DFT (PBEsol) run on α-PbO2-type GeO2 (Pbcn), (001) surface, 7.3 Å film finished: electron affinity χ = 5.36 eV
HSE06@PBE run on ordered LiTa0.5Nb0.5O3 (R-3, no. 148), (11-20)-oriented surface, 10.4 Å film finished: electron affinity χ = 2.88 eV
r2SCAN meta-GGA run on AlAs, (110)-oriented surface, 6.0 Å film finished: electron affinity χ = 5.08 eV; vs observed: AlAs (zincblende, F-43m): electron affinity 3.5 eV (298 K)
r2SCAN meta-GGA run on ordered SnS0.5Se0.5 (Pmc2_1, no. 26), atomically thin sheet, 1 layer finished: electron affinity χ = 3.16 eV
r2SCAN meta-GGA run on corundum-type In2O3 (R-3c, no. 167), (0001)-oriented surface, 4.9 Å film finished: electron affinity χ = 4.05 eV; vs observed: In2O3 (Ia-3): electron affinity 4.45 eV
DFT (PBE) run on ordered Mg0.2Cd0.8Se (R3m, no. 160), (11-20)-oriented surface, 6.5 Å film finished: electron affinity χ = 4.08 eV
r2SCAN+D4 run on AsIn3P2 (Imm2, no. 44), (100)-oriented surface, 4.2 Å film finished: electron affinity χ = 3.50 eV
DFT (PBE) run on CCrS (Pmn2_1, no. 31), (100)-oriented surface, 4.3 Å film (remark: doubtful) finished: electron affinity χ = 4.91 eV
DFT (PBEsol) run on Pb4Se5Sn (I4/mmm, no. 139), (110)-oriented surface, 9.1 Å film finished: electron affinity χ = 3.76 eV
DFT-LDA run on AsIn3PSb (Imm2, no. 44), (100)-oriented surface, 8.6 Å film finished: electron affinity χ = 4.25 eV
PBE+D3(BJ) run on ordered Cs0.5Rb0.5Cl (P4/mmm, no. 123), (110)-oriented surface, 13.5 Å film finished: electron affinity χ = 1.11 eV
DFT (PBEsol) run on GeSi2 (C2/m, no. 12), (100)-oriented surface, 11.7 Å film, hydrogen-capped finished: electron affinity χ = 3.67 eV
HSE06@PBE run on GeS, neutral antisite Ge on the S sublattice in a sheet, 32-atom cell finished: electron affinity χ = 4.01 eV
PW91 run on ordered AlP0.5As0.5 (R3m, no. 160), (11-20)-oriented surface, 9.9 Å film finished: electron affinity χ = 4.67 eV
DFT (PBE) run on O4RuW (P-42_1m, no. 113), (001)-oriented surface, 17.0 Å film finished: electron affinity χ = 5.07 eV
DFT (PBEsol) run on ordered Mg0.5Zn0.5S0.75Se0.25 (P3m1, no. 156), (11-20)-oriented surface, 9.9 Å film finished: electron affinity χ = 3.43 eV
DFT (PBEsol) run on GeO4Ti (Cmmm, no. 65), (100)-oriented surface, 9.6 Å film finished: electron affinity χ = 6.36 eV
RPBE run on PbAs2O6 (P-31m), (11-20) surface, 7.5 Å film finished: electron affinity χ = 4.22 eV
DFT (PBEsol) run on ordered GaAs0.8Sb0.2 (Imm2, no. 44), (100)-oriented surface, 8.1 Å film finished: electron affinity χ = 4.00 eV
DFT-LDA run on α-OSn (P4/nmm, no. 129), atomically thin sheet, 2 layers finished: electron affinity χ = 3.94 eV; vs observed: OSn (P4/nmm): electron affinity 3.8 eV (printed film about 4 nm thick, UPS)
r2SCAN meta-GGA run on O4SnW (I4_1md, no. 109), (110)-oriented surface, 9.5 Å film finished: electron affinity χ = 4.21 eV
HSE06@PBE run on ordered Ge0.25Si0.75 (P3m1, no. 156), (11-20)-oriented surface, 3.9 Å film, hydrogen-capped finished: electron affinity χ = 2.34 eV
DFT (PBE) run on wurtzite InP, (10-10)-oriented surface, 14.4 Å film finished: electron affinity χ = 4.16 eV; vs observed: InP (F-43m): electron affinity 4.4 eV (300 K)
PBE+D3(BJ) run on ordered InSe0.5S0.5 (P3m1, no. 156), atomically thin sheet, 4 layers (remark: doubtful) finished: electron affinity χ = 5.17 eV